Computed values

Calculations on a neutral vacancy on the Y sublattice (20-fold site) in Y3Zn2Al7 (space group R-3m) (48-atom supercell, referenced to the pure elements) with r2SCAN+SOC yield an E_f of 2.70 eV.
Calculations on SnGe2N4 (space group I-42d) with hybrid DFT (HSE06) yield a calculated widest band gap in the vicinity of the Fermi level of 2.495 eV and a calculated E_gap (HOMO-LUMO) of 2.495 eV.
With DFT (r2SCAN), we obtain for PdIn2 (space group I4/mcm) a ΔE_f of -0.44 eV atom⁻¹.
With DFT (r2SCAN), we obtain for the (110) surface plane of CoFe (space group Pm-3m) (9.9 Å thick film) a total magnetic moment per atom of 2.35 μ_B/atom.